- trigonal WMo$_2$O$_8$ [P-3m1], +3% equibiaxial strain in (0001): vdW-DF-cx (remark: doubtful: it relaxed to a cell whose proportions differ from the given one's by over 8%) density of states within about 0.4 eV of the Fermi energy 0.354 states/eV per atom, energy relative to the unstrained structure 6.239 meV per atom, average in-plane stress (σ$_{xx}$ + σ$_{yy}$)/2 (tensile > 0) 1.535 GPa
- orthorhombic LaYZnAl [Imm2]: DFT (PBEsol) density of states within about 0.4 eV of the Fermi energy 0.802 states/eV per atom